Simulation summary

Task: estimate the PET-MAD, by classical dynamics at 300 K result for rhombohedral Al4C5Hf2 (#166) (temperature: 1600).
Answer: linear thermal expansion at 300 K in dynamics under a universal potential 8.9 10⁻⁶/K

Q: What does PET-MAD, by classical dynamics at 300 K give for orthorhombic MgN4Ta2 (#63) (temperature: 1600)?
A: The linear thermal expansion at 300 K in dynamics under a universal potential is 9.9 10⁻⁶/K.

Task: estimate the PET-MAD, by classical dynamics at 300 K result for Ag2HgSnTe4 (I-4) (temperature: 1200).
Answer: linear thermal expansion at 300 K in dynamics under a universal potential 7.1 10⁻⁶/K

Task: estimate the PET-MAD, by classical dynamics at 300 K result for rhombohedral HfN2Ti (#166) (temperature: 1600).
Answer: linear thermal expansion at 300 K in dynamics under a universal potential 9.4 10⁻⁶/K

Q: What does PET-MAD, by classical dynamics at 300 K give for Ir3Si2 (P-3m1) (temperature: 1600)?
A: The linear thermal expansion at 300 K in dynamics under a universal potential is 8.7 10⁻⁶/K.

Task: estimate the PET-MAD, by classical dynamics at 300 K result for tetragonal AlFe4Si3 (#123) (temperature: 1600).
Answer: linear thermal expansion at 300 K in dynamics under a universal potential 11.5 10⁻⁶/K

Q: What does PET-MAD, by classical dynamics at 300 K give for hexagonal Al3Ca2Os (#194) (temperature: 1500)?
A: The linear thermal expansion at 300 K in dynamics under a universal potential is 13.7 10⁻⁶/K.